Calculated properties

## CaInPd2 [P4/mmm]
r²SCAN results
volume: 19 Å³ per atom